DFT results

MgSc2WO4N2 [P1], (112) surface by r2SCAN => surface energy σ 1.28 J m-2
CuBeTiPN4 [I-4], (102) surface by r2SCAN (remark: may be polar) => surface energy σ 2.00 J m-2
(110)-oriented GeS$_2$ surface [Ibam, No. 72] by r2SCAN => surface energy σ 0.03 J m-2
(10$\bar{1}$0)-oriented LiRhSn surface [P6$_3$/mmc, No. 194] by r2SCAN => surface energy σ 0.76 J m-2
AgCuAl2S4 [Pc], (110) surface by r2SCAN (remark: may be polar) => surface energy σ 0.64 J m-2
(100)-oriented LiNbRu$_2$ surface [Fm$\bar{3}$m, No. 225] by r2SCAN => surface energy σ 2.39 J m-2
(221)-oriented MnTc$_3$O$_8$ surface [P2, No. 3] by r2SCAN (remark: may be polar) => surface energy σ 1.39 J m-2
(10$\bar{1}$)-oriented PbSn$_2$ surface [C2/m, No. 12] by r2SCAN => surface energy σ 0.57 J m-2
KRu4O8 [I4/m], (301) surface by r2SCAN => surface energy σ 1.20 J m-2
(0001)-oriented KBiScOsO$_6$ surface [R3, No. 146] by r2SCAN (remark: may be polar) => surface energy σ 1.24 J m-2
(0001)-oriented KV$_4$S$_8$ surface [P$\bar{6}$m2, No. 187] by r2SCAN (remark: may be polar) => surface energy σ 0.32 J m-2
(10$\bar{1}$0)-oriented KTlBiF$_6$ surface [P3, No. 143] by r2SCAN => surface energy σ 0.33 J m-2
MgZnSe2 [P3m1], (10-11) surface by r2SCAN => surface energy σ 0.51 J m-2
(100)-oriented Fr$_3$KPt$_2$BiSb$_3$ surface [P2$_1$/m, No. 11] by r2SCAN+rVV10 (remark: perhaps lowered by a distortion) => surface energy σ 0.27 J m-2
(10$\bar{1}$1)-oriented Zr$_8$MnRu$_3$O$_2$ surface [R$\bar{3}$m, No. 166] by r2SCAN => surface energy σ 1.92 J m-2
(11$\bar{2}$1)-oriented ZrTiVMn$_3$ surface [P$\bar{3}$m1, No. 164] by r2SCAN => surface energy σ 2.12 J m-2
(100)-oriented AcNiSb surface [F$\bar{4}$3m, No. 216], no spin by r2SCAN => surface energy σ 0.69 J m-2
(102)-oriented TlNi$_2$Te$_2$ surface [I4/mmm, No. 139] by r2SCAN => surface energy σ 0.23 J m-2
(101)-oriented LiTaNb$_2$N$_4$ surface [Pmma, No. 51] by r2SCAN => surface energy σ 2.33 J m-2
(001)-oriented CsRb$_2$TlAt$_4$ surface [Pmm2, No. 25] by r2SCAN+rVV10 (remark: perhaps lowered by a distortion) => surface energy σ 0.17 J m-2
(100)-oriented GaSe surface [I$\bar{4}$, No. 82] by r2SCAN+rVV10 => surface energy σ 0.49 J m-2
(11$\bar{2}$0)-oriented Er$_2$Fe$_6$Co$_6$P$_7$ surface [P$\bar{6}$, No. 174] by r2SCAN => surface energy σ 2.17 J m-2
(11$\bar{2}$0)-oriented Zn$_2$FeScO$_5$ surface [P6$_3$/mmc, No. 194] by r2SCAN+U => surface energy σ 1.32 J m-2
As7Te7Cl6F [R3], (12-38) surface by r2SCAN+rVV10 => surface energy σ 0.30 J m-2